Calculated properties

- clean TiC(100) surface, ordered monolayer of the thiol C10H5F17S (R-SH → RS* + ½ H2, R = 1H,1H,2H,2H-perfluorodecyl), 3.06 molecules per nm², 2 per cell: BEEF-vdW on rev-vdW-DF2 geometries (remark: this kind of calculation missed its lab check; such changes were mostly too negative) work function shift relative to the uncoated surface -0.04 eV
- pristine Ni(111), ordered monolayer of the carboxylic acid C12H24O2 (R-COOH → RCOO* + ½ H2, R = undecyl), 4.81 molecules per nm², 1 per cell: rev-vdW-DF2 (remark: this kind of calculation missed its lab check; such changes were mostly too negative) work function shift relative to the uncoated surface -1.46 eV
- clean Cu₂O(111) surface, ordered monolayer of the carboxylic acid C5H10O2 (R-COOH → RCOO* + H*, R = butyl, H* on a surface anion), 4.84 molecules per nm², 3 per cell: rev-vdW-DF2 (remark: this kind of calculation missed its lab check; such changes were mostly too negative; a non-stoichiometric surface may be more stable; not every molecule is bonded to the surface; protons moved, so the layer isn't quite the equation's product; includes a rearrangement of the surface) vacuum level shift ΔE_vac on coating, excluding band bending -1.56 eV
- bare Au(111), ordered monolayer of the sulfonic acid C10H5F17O3S (R-SO3H → RSO3* + ½ H2, R = 1H,1H,2H,2H-perfluorodecyl), 2.75 molecules per nm², 1 per cell: BEEF-vdW on rev-vdW-DF2 geometries (remark: this kind of calculation missed its lab check; such changes were mostly too negative; without the herringbone reconstruction) work function shift relative to the uncoated surface 0.90 eV
- pristine Pt(111), ordered monolayer of the phosphonic acid C12H11O3P (R-PO(OH)2 → RPO3H* + ½ H2, R = biphenyl-4-yl), 5 molecules per nm², 2 per cell: optB88-vdW on rev-vdW-DF2 geometries (remark: this kind of calculation missed its lab check; such changes were mostly too negative; noisy by about 0.05 eV; includes a rearrangement of the surface) work function shift relative to the uncoated surface -2.71 eV
- pristine Ir(111), ordered monolayer of the carboxylic acid C12H22O2 (R-COOH → RCOO* + ½ H2, R = undec-10-enyl), 3.93 molecules per nm², 1 per cell: optB88-vdW on rev-vdW-DF2 geometries (remark: this kind of calculation missed its lab check; such changes were mostly too negative; noisy by about 0.05 eV) work function shift relative to the uncoated surface -1.74 eV
- bare tetragonal SrTiO3(001), TiO2-ended, ordered monolayer of the alcohol C4H10O (R-OH → RO* + H*, R = butyl, H* on a surface anion), 3.3 molecules per nm², 1 per cell: BEEF-vdW on rev-vdW-DF2 geometries (remark: this kind of calculation missed its lab check; such changes were mostly too negative) vacuum level shift ΔE_vac on coating, excluding band bending -0.64 eV
- pristine Ag(111), ordered monolayer of the carboxylic acid C7H5F9O2 (R-COOH → RCOO* + ½ H2, R = 1H,1H,2H,2H-perfluorohexyl), 2.78 molecules per nm², 1 per cell: rev-vdW-DF2 (remark: this kind of calculation missed its lab check; such changes were mostly too negative) work function shift relative to the uncoated surface 1.18 eV